Simulation summary

Calculations on the gas-phase reaction SiF4(NMe3) → SiF4 + NMe3 with PBE0-D3(BJ) (remark: not checked against measurements) yield a bond dissociation enthalpy at 298 K of 47.2 kJ/mol and a reaction entropy at 298 K and 1 bar of 169 J/(mol K).
With rev-vdW-DF2, we obtain for H2 adsorbed on Al-terminated RuAl(100) precovered with 1.9 tmm per nm² (1.07 nm² cell, tmm: trimethylenemethane) a H-H bond length within the adsorbate of 0.75 Å.